Computed values

| compound | space group | system | theory | remark | result |
|---|---|---|---|---|---|
| V4Ga2CN | P-3m1 | - | r2SCAN meta-GGA | - | resistivity ρ at 300 K 24 μΩ cm |
| B7NP6 | I-4m2 | - | DFT-LDA | - | theoretical E_g 0.5 eV |
| H5NBr2 | Imm2 | - | PBEsol+D3(BJ) | - | atomic volume 15 Å³/atom |
| TaFeNiAl | F-43m | - | r2SCAN meta-GGA | - | D(E) averaged from about 0.2 eV below to about 0.2 eV above E_F 0.228 states/eV per atom; mean Fermi speed 2.997 10⁵ m/s; spin polarization around the Fermi energy 69.63 %; largest atomic spin magnetic moment 1.419 Bohr magnetons |
| PtZn2In | I-4m2 | - | r2SCAN meta-GGA | - | atomic volume 16 Å³/atom |
| half-Heusler TiCoSb | F-43m | -3% uniaxial strain along [110], other dimensions held | optB88-vdW | - | strain energy 12.06 meV atom⁻¹; axial stress under uniaxial loading (tensile positive) -7.697 GPa |
| BaCa2PSb | P4mm | - | r2SCAN meta-GGA | without LO-TO splitting | maximum zone-center phonon frequency (no LO-TO splitting) 317 cm⁻¹ |
| Lu2GaAl2N5 | I-4m2 | - | PET-OMAD-S+D3(BJ) (machine-learned potential) | - | formation enthalpy -1.2 eV per atom |
| WSi2C3 | Imm2 | ε_[001] = +1.5%, uniaxial | r2SCAN meta-GGA | - | a-axis lattice constant 3.024 Å; length of lattice vector b 9.551 Å; unit-cell edge length c 4.682 Å; calculated density 6.779 g/cm3; average nearest-neighbor distance 1.907 Å; min. Si–1NN distance 1.879 Å |
| zinc blende InBi | - | - | r2SCAN meta-GGA | - | D(E) averaged from about 0.4 eV below to about 0.4 eV above E_F 0.087 states/eV per atom; Γ-point frequency of the computational cell's topmost phonon branch 144.0 cm⁻¹ |
| HfTaSi | Ima2 | - | PET-OMat-S (machine-learned potential) | - | shear modulus (VRH average) 102.9 GPa; Hill-averaged Young's modulus 257.0 GPa; relative energy vs. the P4/nmm polymorph 9.02 meV atom⁻¹; Poisson's ratio (Voigt–Reuss–Hill average) 0.249; polycrystalline longitudinal sound velocity 4.981 km/s; v_t (polycrystal) 2.880 km/s |
| TaNb2Rh3 | P4/mmm | - | r2SCAN meta-GGA | - | formation enthalpy -0.5 eV per atom |